Simulation summary

crystal  symmetry  theory  result
GdYPt2Pb2  R3m  PET-OMat-S (machine-learned potential)  G_Hill 14.35 GPa; polycrystalline Young's modulus (Hill) 40.60 GPa; C11 97.73 GPa; C12 68.72 GPa; C13 72.16 GPa; C33 93.78 GPa
monoclinic ruthenium iron selenide (RuFeSe4)  P2/m, #10  WC  G_Hill 89.70 GPa; polycrystalline Young's modulus (Hill) 222.7 GPa; Hill-averaged Poisson ratio 0.241; longitudinal acoustic velocity (polycrystalline average) 5.928 km/s; polycrystalline transverse sound velocity 3.462 km/s
rhombohedral gallium aluminum nitride (Ga5AlN6)  R3, #146  MACE-MPA-0 (machine-learned potential)  G_Hill 102.6 GPa; polycrystalline Young's modulus (Hill) 253.2 GPa; C11 312.6 GPa; C12 105.7 GPa; C13 59.67 GPa; C33 351.5 GPa
Li2In3Sn2Pb  Pmmm  PET-MAD-S 1.6 (machine-learned potential)  G_Hill 12.93 GPa; polycrystalline Young's modulus (Hill) 35.11 GPa